First-principles data

Compound	Space group	Case	Functional	Remark	Result	experimental value
RbS2Y	P63/mmc, hexagonal	-	PBEsol	-	lowest optical phonon frequency at Γ (imaginary shown as negative) 47.23 1/cm; average lattice thermal conductivity at 300 K 4.052 W m⁻¹ K⁻¹; lattice contribution to the thermal conductivity normal to the c axis at 300 K 4.817 W m⁻¹ K⁻¹; phonon thermal conductivity along the c-axis at 300 K 2.522 W m⁻¹ K⁻¹; isotropic average of the lattice thermal conductivity tensor at 300 K in the absence of isotopic disorder 4.093 W m⁻¹ K⁻¹	-
YAuAgMg	F-43m	-	revTPSS	-	enthalpy of formation -0.52 eV per atom	-
half-Heusler BiErPt	-	(001) in-plane biaxial strain of +2%	PBEsol	-	atomic volume 25.1 A^3/atom	-
HfIr2Ta	Pm, monoclinic	-	HSE06	-	electronic density of states near the Fermi level (within about 0.2 eV) 0.455 states/eV per atom; mean Fermi velocity ⟨v_F⟩ 4.561 10⁵ m/s	-
CaF6Ni	R-3, rhombohedral	under uniaxial strain of +4.5% in the [1-100] direction	OFR2	-	strain-induced change in total energy 1.019 meV atom⁻¹; uniaxial tensile stress (negative in compression) 0.924 GPa	-
GeMgP2	P-4m2, tetragonal	-	r2SCAN	-	lowest optical phonon frequency at Γ (imaginary shown as negative) 105.6 1/cm	-
Hg4S3Se	I4/mmm	-	HSE06	-	atomic volume 21.6 A^3/atom	-
CdInSbSe	R3m	-	LDA	-	theoretical band gap 0.00 eV	-
TiS2	P42/mnm	at 6 GPa	HISS	doubtful	theoretical band gap 0.48 eV	TiS2 (1T, P-3m1) at ambient pressure: band gap 0.17 eV
CoGeW	P63mc, hexagonal	-	PBEsol	-	lowest optical phonon frequency at Γ (imaginary shown as negative) 118.5 1/cm	-
Ni2Cu2InSn	I4mm	-	MACE-MPA-0 (machine-learned potential)	-	lowest optical phonon frequency at Γ (imaginary shown as negative) 79.13 1/cm	-
Cd3Te5Zn2	R3m, rhombohedral	under uniaxial strain of +3% in the [11-20] direction	Stillinger-Weber (force field)	-	atomic volume 31.9 A^3/atom	-